With PBEsol, we obtain for HgAg2SiS3Se [Cm, #8] (remark: without LO-TO splitting) a highest-frequency Γ mode without LO–TO splitting of 492 cm⁻¹. Measurements on undoped GeSe2 (amorphous) find an optical gap of 2.25 eV. With r2SCAN, we obtain for Re_Ge (site 1 of 2) in GeSe2 [Fdd2, #43] (1 in 12) a calculated maximum gap around the Fermi energy of 0.665 eV and a calculated E_LUMO − E_HOMO of 0.665 eV. Calculations on ZrAu2Ga intermetallic [Fm-3m, #225] with WC (remark: doubtful) yield an electronic density of states near the Fermi level (within about 0.2 eV) of 0.387 states/eV per atom. With r2SCAN, we obtain for Se_B in tungsten boride (WB) [C2/c, #15] (1 in 14) a lattice parameter a of 3.200 Å, a b-axis lattice constant of 8.374 Å, a unit-cell parameter c of 3.228 Å, a ⟨d⟩ from the doped site to its 2 NNs of 2.335 Å and a per-atom volume change ΔV/V_0 of 4.519 %.